{"compound": "SnRhMg₃", "space_group": "Cmcm, orthorhombic", "system": "(170) surface plane", "method": "PBEsol", "work function [eV]": 3.7}
{"compound": "ScZr5N4", "space_group": "C2/m", "system": "(11-2) surface", "method": "PBEsol", "work function [eV]": 3.2}
{"compound": "ordered In₀.₅Ga₀.₅O", "space_group": "R-3m, rhombohedral", "system": "(0001) surface plane", "method": "r2SCAN+rVV10", "work function [eV]": 4.0}
{"compound": "Ni₄LaSi", "space_group": "Cmmm, orthorhombic", "system": "(221) surface plane, spin-unpolarized", "method": "r2SCAN", "work function [eV]": 3.6}
{"compound": "Pd₅La", "space_group": "P6/mmm, hexagonal", "system": "(10-10) surface plane", "method": "r2SCAN", "work function [eV]": 3.1}
{"compound": "Al₂NbTi₃", "space_group": "P-3m1, trigonal", "system": "(11-20) surface plane", "method": "r2SCAN", "work function [eV]": 4.5}
{"compound": "ThFeAl4", "space_group": "Pmma", "system": "(211) surface", "method": "r2SCAN", "work function [eV]": 4.1}
{"compound": "W₂N", "space_group": "P6₃/mmc, hexagonal", "system": "(0001) surface plane", "method": "r2SCAN", "work function [eV]": 5.7}
{"compound": "Ni₂Hf₃Si₃", "space_group": "Cmcm, orthorhombic", "system": "(130) surface plane, spin-unpolarized", "method": "LDA", "work function [eV]": 4.5}
{"compound": "Au₆Cu₅", "space_group": "Immm, orthorhombic", "system": "(001) surface plane", "method": "RPBE", "work function [eV]": 4.7}
{"compound": "ScBe5", "space_group": "P6/mmm", "system": "(30-31) surface", "method": "r2SCAN", "work function [eV]": 4.0}
{"compound": "η′-Sn₅Cu₆", "system": "(132) surface plane", "method": "r2SCAN", "work function [eV]": 4.5}